formula & space group & case & functional & remark & electron work function [eV] \\
\hline
Zr2AgIn & P4/mmm & (110) surface, 4.4 Å film & vdW-DF-C09 & - & 3.7 \\
orthorhombic PtTe$_5$ & Cmmm, orthorhombic & (100) slab, 8.2 Å film & optB86b-vdW & - & 4.8 \\
V3PN & Cmcm & (110) surface, 5.9 Å film & r²SCAN & - & 3.9 \\
rhombohedral FeLaSi$_2$ & R$\bar{3}$m, rhombohedral & (11$\bar{2}$0) slab, 7.8 Å film & AM05 & doubtful & 3.3 \\
PdCa$_3$Ba & - & (10$\bar{1}$0)-cut slab, about 14 Å thick (on the ordered crystal's own axes), with La for the outermost Ba & HISS & - & 2.9 \\
monoclinic AlAg$_2$ & Cm, monoclinic & (010) slab, 8.7 Å film & HSE & - & 4.2 \\
tetragonal Al$_3$CuCo$_2$ & P4/mmm, tetragonal & (110) slab, 4.0 Å film & HSE & doubtful & 4.6 \\
MoRhPt & I4mm & (110) surface, 7.7 Å film & r²SCAN+SOC & - & 4.8 \\
W2Cr & I4/mmm & (101) surface, 11.6 Å film & LDA & - & 4.1 \\
hexagonal SnPd$_2$ & P$\bar{6}$2m, hexagonal & (10$\bar{1}$0) slab, 12.8 Å film & BEEF-vdW & - & 4.8 \\
monoclinic In$_2$GeTe$_6$ & C2/c, monoclinic & (010) slab, 13.4 Å film & r²SCAN & - & 4.8 \\
BaNi2Si & - & (100) film, about 10 Å thick & optPBE-vdW & - & 3.0 \\
monoclinic CuAgS$_6$ & C2/m, monoclinic & nanosheet, 1 layer & r²SCAN+D4 & - & 5.2 \\
orthorhombic titanium monosilicide & Cmcm, orthorhombic & (010) slab, 14.0 Å film & LDA & - & 3.8 \\
hexagonal hafnium digermanide & P6$_2$22, hexagonal & (0001) slab, 21.0 Å film & r²SCAN+SOC & - & 3.8 \\
ZrNb3CN3 & P3m1 & (11-20) surface, 4.6 Å film & MS-B86bl & - & 3.7 \\
orthorhombic CuY$_2$O$_4$ & Cmce, orthorhombic & (110) slab, 4.9 Å film & HISS & - & 4.3 \\
Al$_2$CoHf & - & (001)-cut slab, about 13 Å thick (on the ordered crystal's own axes) & WC & - & 3.8 \\
FeCo5Al4 & P4/mmm & (110) surface, 8.0 Å film & r²SCAN & doubtful & 4.9 \\
TiVInC & P63mc & (11-20) surface, 7.6 Å film & r²SCAN & - & 3.7 \\
cubic Al$_{12}$Cr & Im$\bar{3}$, cubic & (001) slab, 7.5 Å film & GGA-PBEsol & - & 4.1 \\
V2Mo3Cr4 & P-3m1 & (10-10) surface, 14.5 Å film & GGA-PBEsol & - & 4.1 \\
tetragonal AuBa$_2$O$_4$ & I4/mmm, tetragonal & (001) slab, 12.9 Å film & GGA-PBEsol & - & 3.2 \\
HfZrMoIr & F-43m & (110) surface, 4.6 Å film & TASK & - & 3.7 \\